When HfO<sub>2</sub> (polar orthorhombic, No. 29) doped with Sr and Ta on 3.12% and 6.25% of the cation sites respectively (stress-free, one quasi-random Hf29Ta2SrO64 cell) is calculated with DFT (LDA), the tr(ε^S)/3 (static, relative) is 21.8, the κ along the long axis a (static, fixed strain) is 19.7, the b-axis static k value at fixed strain is 24.4 and the κ along the polar axis c (static, fixed strain) is 21.4.